Task: estimate the a learned potential, on a structure that the potential relaxed and DFT didn't result for cubic Ga17Re6Sc6 [Fm-3m, No. 225].
Answer: mean atomic volume of the structure optimised with a machine-learned potential and not with DFT 17.00 Å^3/atom, MLIP formation energy (MLIP-relaxed structure, no DFT relaxation) -0.338 eV per atom and energy relative to competing phases from a machine-learning potential, on a geometry optimized with the potential but not with DFT 86 meV atom⁻¹

Task: estimate the r2SCAN+rVV10 result for orthorhombic Al2SrTe4 [Fddd, No. 70].
Answer: mean atomic volume 33.3 Å^3/atom

Q: What does r2SCAN+U give for orthorhombic gallium orthovanadate [Cmcm, No. 63]?
A: The enthalpy of formation is -2.26 eV per atom.

Task: estimate the GW (G₀W₀@r2SCAN) result for MgScReN4 [Imma] (start: r²SCAN).
Answer: computed band gap 2.83 eV

Task: estimate the r²SCAN result for orthorhombic OsPSb [Pmn21, No. 31].
Answer: mean atomic volume 18.1 Å^3/atom

Q: What does HSE06 give for tetragonal As2BeSi5 [P-4m2, No. 115]?
A: The computed smallest valence-to-conduction band separation at the same k-point is 1.29 eV and the computed band-gap energy (incl. SOC) is 1.14 eV.

Task: estimate the r2SCAN+rVV10 result for monoclinic BF7Sn2 [P21/m, No. 11] (no spin).
Answer: computed band gap 4.44 eV

Q: What does r²SCAN give for trigonal N3RbZr2 [P-3m1, No. 164]?
A: The B0 is 136 GPa.

Task: estimate the r2SCAN+U result for orthorhombic Mo3O12V2 [Pca21, No. 29].
Answer: magnetic moment 0.00 μB per atom

Task: estimate the r²SCAN result for the tetragonal CaLi8(100) surface [I4/mmm, No. 139].
Answer: workfunction 2.97 eV

Task: estimate the r²SCAN result for monoclinic CsO3Ti3 [C2/m, No. 12].
Answer: enthalpy of formation -2.29 eV per atom

Q: What does r2SCAN+rVV10 give for hexagonal germanium ditelluride [P63mc, No. 186]?
A: The magnetic moment is 0.00 μB per atom.

Q: What does HSE06 give for orthorhombic GaPSZn [Pmn21, No. 31]?
A: The computed smallest valence-to-conduction band separation at the same k-point is 2.60 eV and the computed band-gap energy (incl. SOC) is 2.60 eV.

Q: What does r²SCAN give for monoclinic Au2Ni9O13 [Cm, No. 8]?
A: The maximum local magnetic moment is 1.63 μ_B, the volume magnetization μ0M is 0.00 T, the absolute value of the spin polarization at EF is 23 % and the magnetic energy difference ΔE = E_other − EFM (lowest-energy other order) is -61 meV per magnetic atom.

Q: What does r²SCAN give for TaGa2Al [I-4m2]?
A: The magnetic moment is 0.00 μB per atom.

Task: estimate the a fit to the RPA's screening (on r2SCAN's bands) result for Cs2CaZnCl6 [Fm-3m].
Answer: screening wave vector 1.29 Å⁻¹